{"compound": "NiSi4Zr", "space_group": "R-3m", "system": "on the lattice of TiNiSi4", "method": "GGA-PBE", "density of states within about 0.2 eV of the Fermi energy [states/eV per atom]": 0.239}